Computed values

Cu2HgSnSe3S (Cm) by r2SCAN with HSE06 band edges => p type limit above valence band 0.13 eV, n type limit below conduction band -0.20 eV
Ga2Al2As2O9 (Pbam) by r2SCAN with HSE06 band edges => p type limit above valence band 1.32 eV
pyrope (Mg3Al2Si3O12) by r2SCAN with HSE06 band edges (remark: only lower bounds) => p type limit above valence band 1.76 eV, n type limit below conduction band 1.76 eV
AgIn3P2Se2 (P-4m2) by r2SCAN+rVV10 with HSE06 band edges => p type limit above valence band 0.45 eV, n type limit below conduction band -0.07 eV
triclinic Mg2V2O7 by r2SCAN with HSE06 band edges (remark: only lower bounds) => p type limit above valence band 1.92 eV, n type limit below conduction band 0.16 eV
PdSeO3 (C2/m) by r2SCAN+rVV10 with HSE06 band edges => p type limit above valence band -0.21 eV, n type limit below conduction band -0.06 eV
LaCuHf2N4 (Cmcm) by r2SCAN with HSE06 band edges => p type limit above valence band -0.25 eV, n type limit below conduction band 0.27 eV
hexagonal-diamond Ge (P6_3/mmc) by r2SCAN with HSE06 band edges => p type limit above valence band -1.72 eV, n type limit below conduction band -0.68 eV
Ba2ZnO3 (C2/c) by r2SCAN with HSE06 band edges => p type limit above valence band 0.46 eV, n type limit below conduction band 0.92 eV
Li4GeO4 (Cmcm) by r2SCAN with HSE06 band edges (remark: only lower bounds) => p type limit above valence band 0.93 eV, n type limit below conduction band 1.54 eV
Ag2Ga2TeSe3 (C2) by r2SCAN+rVV10 with HSE06 band edges => p type limit above valence band -0.03 eV, n type limit below conduction band 0.43 eV
RbDyS2 (R-3m) by r2SCAN+rVV10 with HSE06 band edges => p type limit above valence band -0.15 eV, n type limit below conduction band -0.93 eV
HfS2 (Fd-3m) by r2SCAN with HSE06 band edges => p type limit above valence band 0.53 eV, n type limit below conduction band -1.21 eV
ZnIn2TeSe3 (P1) by r2SCAN+rVV10 with HSE06 band edges => p type limit above valence band 0.70 eV, n type limit below conduction band 0.14 eV
BeO (P42/mnm) by r2SCAN with HSE06 band edges (remark: only lower bounds) => p type limit above valence band 0.58 eV, n type limit below conduction band 2.07 eV
Cd4BeS5 (I-4) by r2SCAN with HSE06 band edges => p type limit above valence band 0.02 eV, n type limit below conduction band -0.49 eV
coesite (SiO2) by r2SCAN with HSE06 band edges (remark: only lower bounds) => p type limit above valence band 0.93 eV
YSi3N5 (P212121) by r2SCAN with HSE06 band edges => p type limit above valence band 0.85 eV, n type limit below conduction band 0.97 eV
NaY(PO4)F (C2/m) by r2SCAN with HSE06 band edges (remark: only lower bounds) => p type limit above valence band 1.55 eV, n type limit below conduction band 2.47 eV
K2Mg2AsP (P4mm) by r2SCAN+rVV10 with HSE06 band edges => p type limit above valence band -0.42 eV, n type limit below conduction band -0.19 eV
Sr2V2O7 (C2/m) by r2SCAN with HSE06 band edges => p type limit above valence band 1.80 eV, n type limit below conduction band 1.07 eV
SrNb2O4 (Pbcm) by r2SCAN with HSE06 band edges => p type limit above valence band -1.83 eV, n type limit below conduction band 0.39 eV
LaCuTeS (P2_1/c) by r2SCAN with HSE06 band edges => p type limit above valence band -0.37 eV, n type limit below conduction band 0.36 eV
4M-YSeF by r2SCAN with HSE06 band edges => p type limit above valence band 1.52 eV, n type limit below conduction band -0.25 eV
Lu2Ge2O7 (P-1) by r2SCAN with HSE06 band edges => p type limit above valence band 1.53 eV, n type limit below conduction band 1.69 eV
Ba2Si5N8 (Pmn2_1) by r2SCAN with HSE06 band edges (remark: only lower bounds) => p type limit above valence band 0.06 eV, n type limit below conduction band 0.70 eV
YAlF6 (Fm-3m) by r2SCAN with HSE06 band edges (remark: only lower bounds) => p type limit above valence band 0.39 eV, n type limit below conduction band 0.72 eV
Cu2HgSiS4 (Pmn2_1) by r2SCAN with HSE06 band edges => p type limit above valence band 0.16 eV, n type limit below conduction band 0.68 eV
BaSi7N10 (Pc) by r2SCAN with HSE06 band edges (remark: only lower bounds) => p type limit above valence band 0.22 eV, n type limit below conduction band 0.60 eV
AgMgGaSe3 (Cm) by r2SCAN+rVV10 with HSE06 band edges => p type limit above valence band 0.08 eV, n type limit below conduction band 0.22 eV
BaLa2O4 (Pnma) by r2SCAN with HSE06 band edges => p type limit above valence band 0.91 eV
Ba3HfF10 (Cmcm) by r2SCAN with HSE06 band edges (remark: only lower bounds) => p type limit above valence band 1.08 eV, n type limit below conduction band 1.41 eV